HSE06 on r²SCAN geometries gives an O atom (bonded to 3 In at 2.07 to 2.22 Å) in amorphous InGaZnO4 of low density (5.53 g/cm³) (defect-free, quenched sample 4) (remark: such values missed their lab check; a learned potential made the glass) a ¹⁷O NMR quadrupolar coupling parameter C_Q of 3.88 MHz.